SevenNet-0 (machine-learned potential) run on CsMg4As3 (P4/mmm) finished: volume = 27.6 Å³/atom
r2SCAN meta-GGA run on V5S4 (I4/m), Li_V defect (7-fold site), 1 out of 15 finished: lattice constant a = 8.934 Å, lattice constant c = 3.206 Å, mean distance from the doped site to its 7 nearest neighbours = 2.479 Å, change in volume per atom = 1.318 %
r2SCAN meta-GGA run on Y8Sb3PTe4 (R-3m) finished: lattice constant a = 8.647 Å, lattice constant c = 21.38 Å
HSE06 hybrid DFT run on Ag2PdF4, (010) film, about 9 Å thick (on the ordered crystal's own axes) finished: theoretical band gap = 3.11 eV
r2SCAN meta-GGA run on YSc3C2S2 (P3m1), neutral Sc vacancy (site 3 of 3), 32-atom cell, from the pure elements finished: defect formation energy = 7.55 eV
HSE06 hybrid DFT run on KIrS2 (11-20) (R-3m), d_slab = 9.3 Å finished: theoretical smallest direct gap = 1.329 eV
DFT (PBEsol) run on Y5ScCu4 (110) (P4/mmm), d_slab = 4.8 Å finished: surface energy = 1.10 J/m2
DFT (PBEsol) run on Y3ScIn2N6 (Pmmm) finished: theoretical band gap = 0.66 eV
LAK run on Nb3V3C4 (Amm2) finished: density of states within about 0.4 eV of the Fermi level = 0.490 states/eV per atom, energy of mixing from Nb3C2 and V3C2 in the P4/mbm structure = 154.8 meV/atom
DFT (PBEsol) run on SnPb5S3TeSe2 (Cm) finished: volume = 27.4 Å³/atom
HISS run on Rh5Zn4Si (101) (P4/mmm), d_slab = 8.7 Å (remark: doubtful: it includes the strain energy of another functional's geometry) finished: surface energy = 2.21 J/m2
r²SCAN+rVV10 run on Mg3Hg2Se5 (I-4m2), (100) surface, 8.5 Å film finished: ionization energy = 5.78 eV